Calculated properties

In2SrBaP2 (P-3m1, #164) / MACE-MPA-0 (machine-learned potential) / Voigt–Reuss–Hill shear modulus: 21.37 GPa / modulus of elasticity (Hill average): 53.96 GPa / elastic stiffness constant C11: 68.77 GPa / elastic stiffness constant C12: 20.75 GPa / elastic stiffness constant C13: 24.54 GPa / elastic stiffness constant C33: 63.99 GPa
MoZrSe2Te2 (P2/m, #10) / v2-sregTM / DOS near EF (about ±0.2 eV): 0.563 states/eV per atom / spin polarization near the Fermi level: -0.52 % / maximum local spin moment: 0.858 Bohr magnetons
Ag2HgSnSe4 (Pmn21), +2% uniaxial strain along [010] / HSE / calculated lowest direct band-gap energy E_dir: 0.458 eV
CmS2 (P2_1/m, #11) / LDA / maximum local spin moment: 6.607 Bohr magnetons
Ti3TaRu3Co (P4mm) / PBEsol+DMFT / maximum long-time d-shell magnetic moment in the paramagnetic phase: 0.717 Bohr magnetons / largest instantaneous d-shell moment m_inst: 1.588 Bohr magnetons / m*/m_band: 1.665
RbLiAg2Se2 (C2/m) / r²SCAN / V/N: 31.6 Å3/atom
PtSnS4 (P2/m, #10) / optB88-vdW / wavenumber of the lowest-lying optical phonon at the Brillouin zone centre (negative if imaginary): 99.44 cm-1
V2CoIrSi2 (P-4m2), -1% uniaxial strain along [110] / B1WC / calculated lowest direct band-gap energy E_dir: 1.338 eV
ZnAg4Sc5 (P4/mmm, #123) / optB86b-vdW / V/N: 19.4 Å3/atom
C2H6Zn (P2_1/c, #14) / rVV10 / calculated energy gap: 3.99 eV
PuB12 (Fm-3m, #225), uniaxial strain ∥ [001]: +3%, transverse dimensions constant / GGA-PBEsol / DOS near EF (about ±0.4 eV): 0.275 states/eV per atom / spin polarization near the Fermi level: 36.61 % / maximum local spin moment: 4.053 Bohr magnetons / energy relative to the unstrained structure: 10.05 meV per atom / uniaxial stress (+ tensile, − compressive): 13.14 GPa
AlPd3PtIr3 (C2/c, #15), in the Ni3PtPd3Al lattice / HSE / DOS near EF (about ±0.4 eV): 0.606 states/eV per atom